- ordered Si₁.₅Ge₀.₅C [No. 4], P substitutional on C (site 1 of 2), sublattice concentration 1/8: DFT (PBEsol) lattice constant a 4.809 angstrom, lattice parameter b 4.807 angstrom, unit-cell edge length c 7.569 angstrom, average distance from the dopant site to its 4 nearest neighbors 2.238 angstrom, change in average atomic volume 4.588 %
- Ge₄SiC₃(112̄0) surface [No. 156], d_slab = 8.4 Å: DFT (PBE) electronic density of states near the Fermi level (within about 0.2 eV) 0.288 states/eV per atom
- ordered Sc₀.₆Al₀.₄N(110) surface [No. 12], d_slab = 11.6 Å: DFT (PBEsol) surface energy γ 2.8 J/m^2
- ordered Sn₀.₅Ge₀.₅S₀.₅Se₀.₅ [No. 11]: PBE0@PBE computed energy gap 1.6 eV
- MgZnSe2 [P3m1], (11-20) surface, 10.4 Å film: PET-MAD-S 1.6 (machine-learned potential) surface energy γ 0.4 J/m^2
- In₄PN₃ [No. 215]: DFT (PBE) B0 98 GPa
- Na₄SiGeS₅O [No. 8]: SevenNet-l3i5 (machine-learned potential) Hill shear modulus 10.53 GPa, isotropic Young's modulus in the Voigt–Reuss–Hill (VRH) scheme 27.93 GPa, maximum phonon frequency at Γ (simulation cell) 718.0 cm^-1, E_mix (ref. Na₄SiGeO₆ and Na₄SiGeS₆, both Cm) -7.623 meV/atom, Poisson's ratio (Voigt–Reuss–Hill average) 0.327, longitudinal sound velocity vl (polycrystalline) 4.327 km s⁻¹
- ordered ZnSe₀.₅Te₀.₅ [No. 156], neutral Zn vacancy (next to 1 Se and 3 Te), supercell of 36 atoms: DFT (PBE) (remark: doubtful) total spin magnetic moment of the cell 0.248 μB, highest spin magnetic moment among all atomic sites 0.029 μB
- ordered Al₀.₂₅Ga₀.₇₅As [No. 8]: DFT-LDA formation energy per atom -0.3 eV per atom
- ordered W₀.₇₅Mo₀.₂₅S₁.₂₅Se₀.₇₅ [No. 6]: rev-vdW-DF2 mean nearest-neighbour (NN) distance of selenium for a coordination number of 3 2.541 angstrom
- ordered BeSe₀.₇₅S₀.₂₅ [No. 215]: PBE+D3 computed energy gap 2.6 eV
- LaY₃O₆ [No. 8]: CHGNet 0.3.0 (machine-learned potential) (remark: doubtful: it relaxed to a cell whose proportions differ from the given one's by over 8%) volume per atom 15 Å³ per atom
- ordered YSc₁.₅In₁.₅N₄ [No. 25]: DFT (PBE) formation energy per atom -1.0 eV per atom
- sanmartinite (zinc tungsten oxide), (001) surface, d_slab = 4.9 Å: DFT (PBEsol) surface energy γ 0.8 J/m^2
- FeCo2, (0001) film, about 12 Å thick ({111} on the underlying cubic axes), with Pt for the outermost Co: DFT (PBEsol) avg. NN distance rNN 2.451 angstrom, thickness between the outermost atoms 10.62 angstrom, substituent–host NN distance in the slab 2.666 angstrom
- θ-aluminium oxide [No. 12], neutral O vacancy (site 1 of 3), O-rich limit, 30-atom supercell: MACE-MPA-0 (machine-learned potential) defect formation energy 7.5 eV